Simulation summary

| Compound | Symmetry | System | Functional | Result | experiment |
|---|---|---|---|---|---|
| Rb₂WS₄ (rubidium tetrathiotungstate) | P2₁/m | - | r2SCAN meta-GGA | mass density 3.60 g/cm^3; E_hull (compound itself excluded from the hull) 9 meV atom⁻¹; cohesive energy per atom 4.21 eV/atom | - |
| Sb₆O₁₃ | Cm | no spin | r2SCAN meta-GGA | mass density 5.56 g/cm^3; cohesive energy per atom 4.18 eV/atom | - |
| Ca₂SeCl₂ | P3̄m1 | - | r2SCAN+rVV10 | mass density 2.88 g/cm^3; E_hull (compound itself excluded from the hull) 19 meV atom⁻¹; cohesive energy per atom 4.55 eV/atom | - |
| 2H-molybdenum ditelluride | P6₃/mmc | - | GGA-PBE | mass density 6.94 g/cm^3; E_hull (compound itself excluded from the hull) -75 meV atom⁻¹; cohesive energy per atom 3.98 eV/atom | density 7780 kg/m³, cohesive energy 4.05 eV per atom (heats of formation) |
| Ba₄Ru₃O₁₀ | Cmce | - | r2SCAN meta-GGA | mass density 6.69 g/cm^3; E_hull (compound itself excluded from the hull) -15 meV atom⁻¹; cohesive energy per atom 5.43 eV/atom | - |
| ReO₃ (rhenium trioxide) | Pnma | - | GGA-PBE | mass density 7.86 g/cm^3; E_hull (compound itself excluded from the hull) 430 meV atom⁻¹; cohesive energy per atom 5.54 eV/atom; D(EF) 0.48 per eV per atom | ReO3 (Pm-3m): density 7.43 g/cm³ |
| CdS (cadmium sulfide) | Pm3̄m | - | GGA-PBE | mass density 6.05 g/cm^3; E_hull (compound itself excluded from the hull) 646 meV atom⁻¹; cohesive energy per atom 1.91 eV/atom; D(EF) 0.81 per eV per atom | CdS (P63mc): cohesive energy 2.85 eV per atom (Born-Haber cycle); CdS (wurtzite, P63mc): density 4.8261 g/cm³ (298 K, X-ray density) |
| MnP2O6 | C2 | - | GGA-PBE | mass density 1.72 g/cm^3; E_hull (compound itself excluded from the hull) 28 meV atom⁻¹; cohesive energy per atom 5.26 eV/atom | MnP2O6 (amorphous): density 2.92 g/cm³ (melt-quenched glass) |
| CaZnPb | P6₃/mmc | - | r2SCAN meta-GGA | mass density 6.62 g/cm^3; E_hull (compound itself excluded from the hull) 45 meV atom⁻¹; cohesive energy per atom 2.57 eV/atom; D(EF) 0.08 per eV per atom | - |
| TiCrIr₂B₂ | P6̄2m | - | r2SCAN meta-GGA | mass density 12.41 g/cm^3; E_hull (compound itself excluded from the hull) 43 meV atom⁻¹; cohesive energy per atom 6.46 eV/atom; D(EF) 0.30 per eV per atom | - |
| FeCN2 | R-3m | - | GGA-PBE | mass density 3.88 g/cm^3; E_hull (compound itself excluded from the hull) 297 meV atom⁻¹; cohesive energy per atom 5.60 eV/atom; D(EF) 0.44 per eV per atom | - |
| CsAg3S2 | C2/m | - | r2SCAN+rVV10 | mass density 6.08 g/cm^3; E_hull (compound itself excluded from the hull) -16 meV atom⁻¹; cohesive energy per atom 3.25 eV/atom | - |